Calculated properties

* Hg1 O1 (No. 139): r²SCAN+rVV10 density of states N(E) averaged over approximately E$_{F}$ ± 0.4 eV 0.311 states/eV per atom, Voigt–Reuss–Hill shear modulus 17.13 GPa, Young's modulus (Voigt–Reuss–Hill average) 49.35 GPa, Poisson's ratio (Hill) 0.441
* Ag1 In5 (No. 140), under 3 GPa: HSE06 hybrid DFT (remark: doubtful) density of states N(E) averaged over approximately E$_{F}$ ± 0.4 eV 0.305 states/eV per atom
* YNbSe4 (C2/c), +2.25% biaxial strain in the (100) plane: GGA-PBEsol density of states N(E) averaged over approximately E$_{F}$ ± 0.4 eV 0.148 states/eV per atom, strain energy 8.066 meV atom⁻¹, mean biaxial stress (tension positive) 2.464 GPa
* Ba3 Cr2 O8 (No. 166), (10$\bar{1}$0) biaxial strain, ε = +1.5%: GGA-PBEsol density of states N(E) averaged over approximately E$_{F}$ ± 0.4 eV 0.398 states/eV per atom, spin polarisation of the electronic states near the Fermi level 97.99 %, largest on-site spin moment 0.700 μB, strain energy 2.706 meV atom⁻¹, mean biaxial stress (tension positive) 1.831 GPa
* S1 Se4 Te1 Zn6 (No. 12): GGA-PBEsol density of states N(E) averaged over approximately E$_{F}$ ± 0.4 eV 0.328 states/eV per atom
* Fe1 Sc2 V3 (No. 194), same cell size and shape as Sc$_{2}$Mn$_{3}$Fe: HSE06 hybrid DFT density of states N(E) averaged over approximately E$_{F}$ ± 0.4 eV 1.245 states/eV per atom
* Cr1 Pt1 (No. 123): DFT-LDA density of states N(E) averaged over approximately E$_{F}$ ± 0.4 eV 1.012 states/eV per atom, largest on-site spin moment 1.587 μB, MAE (positive for easy axis) 0.065 meV atom⁻¹, magnetocrystalline anisotropy constant K (K > 0 for an easy axis) 0.778 MJ/m³, orbital magnetic moment of the most magnetic element 0.014 μB; vs experiment: Cr1 Pt1 (CuAuI type, P4/mmm): ordered moment = 2.24 μB (for Cr, 300 K, atomically ordered)
* Co1 Mo1 Ni2 Si4 W1 (No. 5), under 16 GPa: rev-vdW-DF2 density of states N(E) averaged over approximately E$_{F}$ ± 0.4 eV 0.470 states/eV per atom